We ran PET-OMat-S (machine-learned potential) on a (100) slab of laurionite-type HPbOBr (3.6 Å film) and found that its surface energy is 0.2 J/m2.
We ran DFT (PBEsol) on RuCoCuAl3 (Amm2) and found that its electronic DOS in a window of about ±0.2 eV centered on the Fermi energy is 0.452 states/eV per atom, its spin polarisation of the electronic states near the Fermi level is -7.89 % and its maximum local spin moment is 0.378 Bohr magnetons.
When a (111) slab of VPt3 (Pm-3m) (4.5 Å film) is calculated with BLYP, the electronic DOS in a window of about ±0.2 eV centered on the Fermi energy is 1.052 states/eV per atom, the spin polarisation of the electronic states near the Fermi level is 29.15 % and the maximum local spin moment is 0.638 Bohr magnetons.
We ran DFT (LDA) on a (001) slab of B20 NiSi (P2_13) (8.9 Å film) (remark: doubtful: it includes the strain energy of another functional's geometry) and found that its surface energy is 1.2 J/m2.
When a (001) film of ZnF2 (about 8 Å thick, with Mg for the outermost Zn) is calculated with DFT (PBEsol), the mean nearest-neighbor separation is 1.934 Å, the thickness excluding van der Waals radii is 6.286 Å and the dNN between a substituted site and the rest of the film is 1.888 Å.
When a (100) slab of Na3PSe4 (P-42_1c) (14.7 Å film) is calculated with DFT (PBE), the EA is 4.0 eV.
We ran PBE0@PBE on Na2PtH6 (Fm-3m) and found that its computed min. direct gap is 6.114 eV.
We ran DFT (r2SCAN) on a (11-20) slab of GeSi4C (P3m1) (5.5 Å film) (remark: doubtful: it includes the strain energy of another functional's geometry) and found that its surface energy is 1.2 J/m2.
When ScBi2SbTe6 (Cm) is calculated with hybrid DFT (HSE06), the computed bandgap energy is 1.0 eV.
We ran PET-MAD-S 1.6+D3(BJ) (machine-learned potential) on a sheet of HfSSe (P3m1) (1 layer) and found that its cleavage energy is 0.3 J/m2.
When a neutral P vacancy in MnP-type WP (Pnma) (32-atom cell, P-rich) is calculated with DFT (PBE), the defect formation energy is 3.0 eV.
We ran DFT (PBEsol) on Ca2ZnBN3 (I4/mmm) (remark: doubtful: it includes the strain energy of another functional's geometry) and found that its formation energy per atom is -1.0 eV/atom.